r2SCAN+rVV10 run on a-SiO2 slab with 4.1 surface OH per nm², tris(acetylacetonato)ruthenium adsorbed on a full inhibitor layer of bis(dimethylamino)dimethylsilane (bound by SiMe2(NMe2)2 + H* → SiC4H12N* + C2H7N; 2.1 per nm²), less one molecule per cell,, slab cell with a surface area of 1.45 nm² (remark: not checked against measurements; one patch of a glass that a learned potential made; the reference layer relaxed to a lower form; the slab has a lower form) finished: molecular adsorption energy (negative if bound) = -1.21 eV
r2SCAN+rVV10 run on bare Ru(0001), HfCl4 adsorbed on a full inhibitor layer of 3-hexyne (bound by hexyne → C6H9* + ½ H2; 3.2 per nm²), less one molecule per cell,, 1.57 nm² cell (remark: not checked against measurements; it binds more strongly between the inhibitors) finished: molecular adsorption energy (negative if bound) = -0.44 eV